{"compound": "Zr4Al3", "space_group": "P6/mmm", "system": "interstitial C", "method": "PBEsol + defect scattering theory", "remark": "not checked against measurements", "average residual resistivity per at.% over crystal directions, dilute limit [μΩ cm per at.%]": 39.7}
{"compound": "Hf–O bond cleavage in Hf(OH)3-OHf(OH)3 (a cluster model of HfO2) by OH⁻ in aqueous solution", "system": "hydrolysis in 1 M etchant with 4 extra explicit solvent waters", "method": "PBE0-D3(BJ)/SMD//B3LYP-D4", "remark": "this method missed its lab check; the change with temperature is unreliable; the metal has fewer neighbors than in many solids, so may react far more easily than its film; the metal may hold too few waters; ωB97M-V's barriers on metals are below measured ones; forms with a further bridge, which can be much lower, were left out", "log10 of the Eyring rate constant per bond (s⁻¹) at 80 °C and 1 M etchant": 6.0}
{"compound": "Ce-doped polar orthorhombic HfO2 (Pca2₁) with Ce on 6.25% of cation sites", "system": "polar-phase (111) in-plane lattice, ε∥ = -1%, this phase in its lowest-energy epitaxial orientation, single quasirandom Hf30Ce2O64 supercell", "method": "PBEsol", "remark": "not checked against measurements", "smallest pseudocubic lattice constant [Å]": 5.031, "intermediate edge length of the pseudocubic cell [Å]": 5.060, "longest pseudocubic lattice constant [Å]": 5.220}
{"compound": "a-HfO2 on a-In3GaZn2O8", "system": "O atom (bonded to 1 H at 0.96 Å, 1 Zn at 2.14 Å and 2 Hf at 2.15 to 2.76 Å; bonded to the added H; 1.0 Å into the amorphous HfO2 from the interface) at interstitial H (charge +1; 0.2 Å into the amorphous HfO2 from the interface) in a stack", "method": "PBEsol ΔSCF on HSE06 geometries", "remark": "atoms' shifts narrowly missed their lab check; one small model of the interface; includes this model's interface dipole", "core-level shift (CLS) of O 1s from its mean binding energy inside the pristine (defect-free) amorphous In3GaZn2O8 [eV]": 1.55, "O 1s ΔBE (initial-state part, ref. mean BE inside a-In3GaZn2O8 without the defect) [eV]": 0.78, "O 1s CLS, screening part (ref. mean line inside defect-free a-In3GaZn2O8) [eV]": 0.77}
{"compound": "perovskite SrTiO3", "system": "(110) film at +3% biaxial strain, space group Cc, pseudocubic axes a ≤ b, single domain at 0 K and fixed strain", "method": "PBEsol", "remark": "the same calculation in r2SCAN+rVV10 missed its lab check; the cell is polar, so this may be a frozen ferroelectric's response; omits the quantum motion that keeps real SrTiO3 non-polar", "cross-plane relative permittivity εr from the D–E chord between ±1 MV/cm": 77.6, "induced polarization along the film normal at E = 1 MV/cm [μC cm⁻²]": 6.79, "capacitive energy density at 1 MV/cm (E ⊥ film plane) [J/cm³]": 3.52}
{"compound": "wurtzite CdS", "system": "C substituting for Cd", "method": "DD-RSH-CAM", "E_ZPL (electron capture, initial charge +2) [eV]": 1.43, "relaxation energy E_rel (electron capture, initial charge +2) [eV]": 0.48, "mean phonon energy Eph for capture of an electron by the +2 charge state [meV]": 29, "lower-bound Huang-Rhys factor for capture of an electron by the defect with charge +2": 16.6, "classical activation energy for non-radiative electron capture by a centre of charge +2 [eV]": 0.47, "photoluminescence peak energy for radiative recombination of a conduction-band electron with the defect in charge state +2 [eV]": 0.95}
{"compound": "O-site N dopant in amorphous InGaZnO (In/Ga/Zn = 1/1/4)", "system": "O site, first shell in the undefected cell: 2 Ga at 1.84, 1.88 Å + 2 Zn at 2.02, 2.25 Å", "method": "r²SCAN", "remark": "a learned potential made the glass; not checked against measurements, and a related check on crystals missed; a single hole may be bound too weakly; one site in one model; includes a lasting rearrangement of the glass", "trap depth Ec − Et (0/-) [eV]": 0.59, "trap level Et − Ev (0/-) [eV]": 0.57}
{"compound": "substitutional Ir on the Ta site in amorphous Ta4N5", "system": "averaged over the different sites", "method": "PBEsol on r2SCAN geometries", "remark": "not checked against measurements; a learned potential made the glass; sites were chosen for an easy hop of the host's atom", "energy barrier for hopping into an adjacent Ta vacancy [eV]": 1.05}